Calculated properties

compound & system & functional & remark & quadrupole coupling constant C_Q of ¹¹⁵In [MHz] \\
\hline
amorphous InGaZnO$_{4}$ & In atom (bonded to 5 O at 2.03 to 2.31 Å), melt-quench model no. 2, without defects & HSE06 on r2SCAN geometries & such values missed their lab check, which had only other elements; a learned potential made the glass & -326 \\